Calculated properties

| formula | space group | method | result |
|---|---|---|---|
| NaNb2O4 | Pmm2 | r²SCAN | density 5.08 g/cm³; cohesive energy 6.17 eV/atom; states at Fermi level 0.26 per eV per atom |
| SrCu2O3 | Cmmm, no. 65 | r2SCAN+rVV10 | density 5.60 g/cm³; energy above competing phases 12 meV/atom; cohesive energy 4.71 eV/atom |